Simulation summary

Compound & Space group & System & Theory & Remark & Result \\
\hline
chalcopyrite cadmium germanium arsenide & - & substitutional chromium on the germanium site, 12.5% Cr & r2SCAN & - & net spin magnetic moment per cell 2 μB; largest atomic spin magnetic moment 2.772 μB \\
Cu2SnS3 & Cc & I substituting for S (site 3 of 3), 1 in 18 & r2SCAN & doubtful: two programs disagree under PBEsol & net spin magnetic moment per cell 0.992 μB \\
cesium trifluoromethoxide (CsCOF$_3$) & P2$_1$/c, No. 14 & substitutional nitrogen on the oxygen site, 1 in 4 & r²SCAN+D4 & - & net spin magnetic moment per cell 1 μB; largest atomic spin magnetic moment 0.439 μB \\
PdZnF$_4$ & I$\bar{4}$, No. 82 & neutral fluorine interstitial, 24-atom cell & r2SCAN & - & net spin magnetic moment per cell 1 μB; largest atomic spin magnetic moment 0.322 μB \\
ilmenite-type CuVO$_3$ & R$\bar{3}$, No. 148 & substitutional iron on the vanadium site, 1 in 8 & PBEsol & - & net spin magnetic moment per cell 3 μB; largest atomic spin magnetic moment 1.746 μB \\
CsRbTeF$_6$ & P3, No. 143 & neutral fluorine vacancy defect (4-fold site), 27-atom cell & mTASK & - & net spin magnetic moment per cell 1 μB; largest atomic spin magnetic moment 0.479 μB \\
Sr2ScSbO6 & I4/m & neutral Sr vacancy, 30-atom cell & r²SCAN+D3(BJ) & - & net spin magnetic moment per cell 2 μB; largest atomic spin magnetic moment 0.179 μB \\
B1 magnesium oxide & - & substitutional nickel on the magnesium site, 1 in 27 & PBEsol & - & net spin magnetic moment per cell 2 μB; largest atomic spin magnetic moment 1.550 μB \\